FePtNi6 (Fm-3m); DFT (LDA); N(E) within ~0.4 eV of E_F: 1.195 states/eV per atom; spin polarization near the Fermi level: -54.33 %; maximum atom-resolved spin moment: 2.977 μ_B
orthorhombic GeSe, two-dimensional structure, 4-layer-thick film; DFT (LDA); cleaving energy: 0.5 J/m2